Computed values

With PET-OMat-S (machine-learned potential), we obtain for a 2D form of BSb an enthalpy of formation of 0.90 eV per atom.
With DFT (PBEsol), we obtain for Ca2PF (P-3m1, No. 164) an enthalpy of formation of -1.87 eV per atom.
Calculations on ReO2 (P4_2/mnm, No. 136) with PW91 (remark: doubtful: it includes the strain energy of another functional's geometry) yield an enthalpy of formation of -1.42 eV per atom. Experiment gives ReO2 (phase not stated) a formation enthalpy of -418 kJ/mol, or -1.44 eV/atom.
Calculations on HfPtS2Se2 (P-3m1) with PBE+D3(BJ) yield an enthalpy of formation of -0.89 eV per atom.
With DFT (PBE), we obtain for Cu2YPS2 (I4/mmm, No. 139) (remark: doubtful: it includes the strain energy of another functional's geometry) an enthalpy of formation of -0.52 eV per atom.
Calculations on W3Ta (Ama2, No. 40) with PET-OMat-S (machine-learned potential) yield an enthalpy of formation of 0.06 eV per atom.
Calculations on Pb2SeCTe5 (P3m1, No. 156) with optB88-vdW (remark: doubtful: it includes the strain energy of another functional's geometry) yield an enthalpy of formation of 0.36 eV per atom.
Calculations on Sn4S2SeTe (Pm, No. 6) with DFT-LDA (remark: doubtful: it includes the strain energy of another functional's geometry) yield an enthalpy of formation of -0.41 eV per atom.
With PBE+D3, we obtain for SrGeO3 (R32, No. 155) (remark: doubtful: it includes the strain energy of another functional's geometry) an enthalpy of formation of -2.05 eV per atom.
Calculations on BiSbS3 (Cm, No. 8) with PBE+D3(BJ) yield an enthalpy of formation of -0.41 eV per atom.
Calculations on H2TaNbO6 (R-3, No. 148) with DFT (PBE) yield an enthalpy of formation of -1.91 eV per atom.
With SevenNet-0 (machine-learned potential), we obtain for Bi2In2Ni3 (C2/m, No. 12) an enthalpy of formation of -0.10 eV per atom.